{"compound": "a-HfO2 (6.7 OH/nm²)", "system": "reaction MoO2Cl2 → MoO2Cl* + Cl* at a full inhibitor layer of bis(dimethylamino)dimethylsilane (bound by SiMe2(NMe2)2 + H* → SiC4H12N* + C2H7N; 1.7 per nm²), 10 Pa gas pressure, 1.19 nm² cell", "method": "transition-state theory on r²SCAN+rVV10", "remark": "not checked against measurements; from a constrained structure, not a true saddle; in the adsorbed product the ligand only bridges to the surface; no saddle was found; one patch of a glass that a learned potential made; the product can fall back, so it assumes a further step that takes 1 s; with estimated vibrations", "log10 of net reaction events per site per second at 250 °C, disregarding competing reactions": -1.2, "log10 of net reaction events per site per second at 400 °C, disregarding competing reactions": -2.5, "log10 of net reaction events per site per second at 550 °C, disregarding competing reactions": -4.5}